DFT results

With PBE0-D3(BJ)//ωB97X-D3(BJ), we obtain for the gas-phase dissociative electron attachment e⁻ + CClBr2 → CClBr⁻ + Br (remark: not checked against measurements) an E_th (thermochemical, 0 K) of 0.63 eV. Calculations on an O atom (bonded to 4 In; 3.69 Å from the defect) at an O vacancy (charge 0; the missing O was bonded to 2 In and 2 Ga; nearest metals In at 2.1 Å, In at 2.1 Å, Ga at 2.1 Å, Ga at 2.4 Å and In at 3.5 Å) in non-crystalline In–Ga–Zn oxide with [In]:[Ga]:[Zn] = 3:2:1 with r2SCAN (remark: not checked against measurements; a learned potential made the glass; with the core hole its sign may differ) yield an O 1s XPS binding energy shift (initial-state approximation) referenced to the mean of all O sites in the defect-free film of -0.37 eV and an initial-state O 1s core-level binding energy shift relative to the same atom in the defect-free structure of -0.05 eV.